Calculated properties

NbKS5 in P21/c by HSE06, on the structure from r2SCANh -> ε_∞ (HSE06) 5.32
Sc3O4Br in Cmcm by HSE06, on the structure from r2SCAN -> ε_∞ (HSE06) 4.11
KSc2F7 in Cmmm by HSE06, on the structure from r2SCAN -> ε_∞ (HSE06) 2.18
V2ScO6 in P-1 by HSE06, on the structure from r2SCAN+U -> ε_∞ (HSE06) 5.40
HgTiAs2O8 in C2/m by HSE06, on the structure from r2SCAN -> ε_∞ (HSE06) 3.50
alpha-GeSe in Pnma by HSE06, on the structure from r2SCAN+D4 -> ε_∞ (HSE06) 11.76
SnBaSi3O9 in P-6c2 by HSE06, on the structure from r2SCANh -> ε_∞ (HSE06) 2.68
HfO2 in Pbcn by HSE06, on the structure from r2SCAN+rVV10 -> ε_∞ (HSE06) 4.13 [experiment: HfO2 (phase not stated): electronic permittivity 4 (from refractive index squared)]